Computed values

We ran DFT-r2SCAN on rhombohedral BaNiIrZn (R3m, rhombohedral) and found that its mean Bader charge (Ba) is 1.26 e, its mean Bader charge (Ni) is -0.20 e, its mean Bader charge (Ir) is -1.15 e and its mean Bader charge (Zn) is 0.09 e.
We ran DFT-r2SCAN on rhombohedral Sr3YSn6 (R-3c, rhombohedral) and found that its mean Bader charge (Sr) is 1.35 e, its mean Bader charge (Y) is 1.56 e and its mean Bader charge (Sn) is -0.93 e.
We ran DFT-r2SCAN on Ba3(PO4)2 (R-3m) and found that its mean Bader charge (Ba) is 1.66 e, its mean Bader charge (P) is 3.85 e and its mean Bader charge (O) is -1.58 e.
When orthorhombic TiNb14Ir (Cmmm, orthorhombic) is calculated with DFT-r2SCAN, the mean Bader charge (Ti) is 0.92 e, the mean Bader charge (Nb) is 0.08 e and the mean Bader charge (Ir) is -2.07 e.
When orthorhombic CoNi2Pd3 (Pmmn, orthorhombic) is calculated with DFT-r2SCAN, the mean Bader charge (Co) is 0.41 e, the mean Bader charge (Ni) is 0.20 e and the mean Bader charge (Pd) is -0.27 e.
We ran DFT-r2SCAN on Cs2Rb3IrO6 (C2/m) and found that its mean Bader charge (Cs) is 0.84 e, its mean Bader charge (Rb) is 0.84 e, its mean Bader charge (Ir) is 2.37 e and its mean Bader charge (O) is -1.09 e.
When monoclinic KMgInCl4 (P21/m, monoclinic) is calculated with r²SCAN+rVV10, the mean Bader charge (K) is 0.86 e, the mean Bader charge (Mg) is 1.71 e, the mean Bader charge (In) is 0.82 e and the mean Bader charge (Cl) is -0.85 e.
We ran r²SCAN+rVV10 on Li3TlTiSe4 (P-43m) and found that its mean Bader charge (Li) is 0.89 e, its mean Bader charge (Tl) is 0.64 e, its mean Bader charge (Ti) is 1.63 e and its mean Bader charge (Se) is -1.23 e.
We ran r²SCAN+rVV10 on monoclinic ordered Hf0.5Ti0.5S2 (P2/m, monoclinic) and found that its mean Bader charge (Hf) is 2.21 e, its mean Bader charge (Ti) is 1.88 e and its mean Bader charge (S) is -1.02 e.
We ran DFT-r2SCAN on hexagonal Ti4GaC3 (P63/mmc, hexagonal) and found that its mean Bader charge (Ti) is 1.66 e, its mean Bader charge (Ga) is -0.94 e and its mean Bader charge (C) is -1.90 e.
We ran DFT-r2SCAN on monoclinic Ti3C2 (C2/m, monoclinic) and found that its mean Bader charge (Ti) is 1.39 e and its mean Bader charge (C) is -2.08 e.
When triclinic MgAl2VO6 (P1, triclinic) is calculated with r²SCAN+U, the mean Bader charge (Mg) is 1.76 e, the mean Bader charge (Al) is 2.59 e, the mean Bader charge (V) is 2.22 e and the mean Bader charge (O) is -1.53 e.